First-principles data

- tetragonal NbP (103) grown on tetragonal CuInS₂ (101): r2SCAN+rVV10 shortest distance across the interface 2.22 Å, interface dipole potential -0.29 eV
- face-centered cubic Pt (100) grown on loellingite FeAs₂ (101): r2SCAN+rVV10 (remark: this method failed a lab check: work of separation) work of separation per unit area 3.37 J m-2
- largely disordered Hf₃Os gate electrode on amorphous Al₂O₃, with 2 O/nm² at the interface: DFT-r2SCAN (remark: a learned potential made the glass) vacuum WF of the gate electrode with the dielectric removed 3.674 eV, unrelaxed W_sep 3.932 J m-2
- orthorhombic ScAlO₃ (100)/orthorhombic perovskite BaTiO₃ (010) heterojunction: r2SCAN+rVV10 with HSE06 band edges barrier height for holes going from ScAlO₃ to BaTiO₃ -0.39 eV, barrier height for electrons going from BaTiO₃ to ScAlO₃ 2.63 eV
- tetragonal CuGaTe₂ (110)/cubic CdS (110) heterojunction: r2SCAN+rVV10 with dielectric-dependent hybrid r2SCAN band edges barrier height for holes going from CuGaTe₂ to CdS 2.00 eV
- W (110)/CaO (110): r2SCAN+rVV10 (remark: this method failed a lab check: a work of adhesion's change between two substrates) interface separation energy 1.62 J m-2, work of adhesion Wad (at most 2γ_metal) 1.62 J m-2, contact angle 126 degrees
- InSe monolayer on a Mo (110) electrode: r2SCAN+rVV10 (remark: the sheet didn't stay whole) unrelaxed work of adhesion 4.393 J m-2, vertical distance between the monolayer and the surface 1.96 Å, WF of the contact 4.703 eV, vacuum-level shift ΔE_vac upon sheet adsorption 0.583 eV
- Al₀.₅₆₂₅In₀.₄₃₇₅As/AlSb₀.₅As₀.₅ heterojunction, strained to InP (001): HSE06 + SOC barrier height for electrons going from Al0.5625In0.4375As to AlSb0.5As0.5 0.316 eV, barrier height for holes going from Al0.5625In0.4375As to AlSb0.5As0.5 -0.278 eV, computed band gap of Al0.5625In0.4375As 1.528 eV, computed band gap of AlSb0.5As0.5 1.566 eV